DFT results

elementary step Ni(CO)<sub>2</sub>* → Ni(CO)* + CO* on NiAl(110) with mixed Al/Ni termination | rev-vdW-DF2 | Ni-C distance in the transition state (breaking bond): 2.50 Å | magnitude of the transition state's imaginary frequency (rigid slab): 93 cm-1 | net Bader charge on the adsorbate in the transition state: -0.75 e | zero-point correction to the forward barrier: -0.01 eV
elementary step Ni(CH<sub>2</sub>CHCH<sub>2</sub>)(CH<sub>2</sub>CHCH)* → Ni(CH<sub>2</sub>CHCH<sub>2</sub>)* + CH<sub>2</sub>CHCH* on NiSi(111) with mixed Ni/Si termination | rev-vdW-DF2 | Ni-C distance in the transition state (breaking bond): 2.35 Å | magnitude of the transition state's imaginary frequency (rigid slab): 63 cm-1 | net Bader charge on the adsorbate in the transition state: -1.97 e | zero-point correction to the forward barrier: -0.01 eV
ring ligand loss from adsorbed Ni(cyclo[CCHCHCHCH])(CH<sub>2</sub>CHCH<sub>2</sub>) to give Ni(CH<sub>2</sub>CHCH<sub>2</sub>)* and cyclo[CCHCHCHCH]* on the Si termination of NiSi<sub>2</sub>(111) | rev-vdW-DF2 (remark: the barrier may be far too high, as the path may not begin at the reactant's lowest pose) | Ni-C distance in the transition state (breaking bond): 2.42 Å | magnitude of the transition state's imaginary frequency (rigid slab): 105 cm-1 | net Bader charge on the adsorbate in the transition state: -1.75 e | zero-point correction to the forward barrier: -0.04 eV
Ni(CH<sub>2</sub>CHCH<sub>2</sub>)(CH<sub>2</sub>CCH<sub>2</sub>)* → Ni(CH<sub>2</sub>CHCH<sub>2</sub>)* + CH<sub>2</sub>CCH<sub>2</sub>* reaction on nickel-terminated δ-Ni<sub>2</sub>Si(100) (axes b < a < c) | rev-vdW-DF2 | Ni-C distance in the transition state (breaking bond): 2.19 Å | magnitude of the transition state's imaginary frequency (rigid slab): 88 cm-1 | net Bader charge on the adsorbate in the transition state: -0.73 e | zero-point correction to the forward barrier: -0.06 eV